Simulation summary

Within mBEEF, GeSiV2Zr2 in P4mm is found to have a density of states within about 0.4 eV of the Fermi energy of 0.508 states/eV per atom.
CoNiSi2 in Pmm2 (1 + 1 superlattice) was studied in DFT (LDA), where its density of states within about 0.4 eV of the Fermi energy equals 0.466 states/eV per atom and its maximum atom-resolved spin moment equals 0.001 μ_B.
NbFeCo4 in F-43m was studied in DFT-PBEsol, where its density of states within about 0.4 eV of the Fermi energy equals 1.262 states/eV per atom, its spin polarization near the Fermi level equals -54.46 % and its maximum atom-resolved spin moment equals 2.639 μ_B.
Within DFT (LDA), HfSeTe in P-3m1 is found to have a density of states within about 0.4 eV of the Fermi energy of 0.236 states/eV per atom.
AuTa3 in P4/mmm was studied in DFT-HSE06, where its density of states within about 0.4 eV of the Fermi energy equals 0.698 states/eV per atom.
PtZn3 in I4/mmm was studied in AM05, where its density of states within about 0.4 eV of the Fermi energy equals 0.236 states/eV per atom.
CrMoP2 in P-3m1 ((3+3) SL) was studied in DFT-HSE06, where its density of states within about 0.4 eV of the Fermi energy equals 0.334 states/eV per atom.
Within r²SCAN+rVV10, B2CNiPtY in Cmme ((1+1) SL) is found to have a density of states within about 0.4 eV of the Fermi energy of 0.356 states/eV per atom.
NbSTa in P4mm ((1+1) SL) was studied in r²SCAN+D3(BJ), where its density of states within about 0.4 eV of the Fermi energy equals 0.503 states/eV per atom.
Within DFT (LDA), Ni3HgAl2 in P4/mmm is found to have a density of states within about 0.4 eV of the Fermi energy of 0.475 states/eV per atom.
As2Cu2SSe in P21/c ((2+2) SL) was studied in AM05, where its density of states within about 0.4 eV of the Fermi energy equals 0.102 states/eV per atom.
MoPd3 in I4/mmm was studied in DFT-PBEsol, where its density of states within about 0.4 eV of the Fermi energy equals 0.772 states/eV per atom.
BCRu2 in P-6m2 ((1+1) SL) was studied in DFT-HSE06, where its density of states within about 0.4 eV of the Fermi energy equals 0.200 states/eV per atom.
Within mBEEF, Fe3NiPd4 in I4/mmm is found to have a density of states within about 0.4 eV of the Fermi energy of 0.624 states/eV per atom, a spin polarization near the Fermi level of -57.35 % and a maximum atom-resolved spin moment of 3.393 μ_B.
CoFe4MnPt2 in P-6m2 ((1+1) SL) was studied in DFT-r2SCAN, where its density of states within about 0.4 eV of the Fermi energy equals 0.758 states/eV per atom, its spin polarization near the Fermi level equals -58.43 % and its maximum atom-resolved spin moment equals 3.635 μ_B.
PuIr3B2 in P6/mmm was studied in DFT-r2SCAN, where its density of states within about 0.4 eV of the Fermi energy equals 0.524 states/eV per atom, its spin polarization near the Fermi level equals 68.89 % and its maximum atom-resolved spin moment equals 5.291 μ_B.
Within DFT-HSE06, Ba2CoGe in R3m is found to have a density of states within about 0.4 eV of the Fermi energy of 0.891 states/eV per atom.
Within AM05, Br6Cs2Mo in P-3m1 is found to have a density of states within about 0.4 eV of the Fermi energy of 0.422 states/eV per atom, a spin polarization near the Fermi level of 99.11 % and a maximum atom-resolved spin moment of 1.718 μ_B.
Within PBEsol+SOC, CrPt2V in P4/mmm ((1+1) SL) is found to have a density of states within about 0.4 eV of the Fermi energy of 1.051 states/eV per atom, a maximum atom-resolved spin moment of 0.540 μ_B and a highest atom-resolved orbital moment mL in absolute value of 0.007 μ_B.
CoCu2RhTi2 in C2/m ((2+2) SL) was studied in DFT-PBEsol, where its density of states within about 0.4 eV of the Fermi energy equals 0.500 states/eV per atom.
YNi2Si2 in P4/nmm was studied in HSE12s, where its density of states within about 0.4 eV of the Fermi energy equals 0.359 states/eV per atom.
Within DFT-PBEsol, AgBaGaLi in P2/m ((1+1) SL) is found to have a density of states within about 0.4 eV of the Fermi energy of 0.613 states/eV per atom.
Within TM, Co2La2NiPt in Pmma ((1+1) SL) is found to have a density of states within about 0.4 eV of the Fermi energy of 0.801 states/eV per atom, a spin polarization near the Fermi level of -17.45 % and a maximum atom-resolved spin moment of 1.000 μ_B.
Within DFT-PBEsol, Co3Cu2Ni3 in Pmn21 ((2+2) SL) is found to have a density of states within about 0.4 eV of the Fermi energy of 1.148 states/eV per atom, a spin polarization near the Fermi level of -65.36 % and a maximum atom-resolved spin moment of 1.647 μ_B.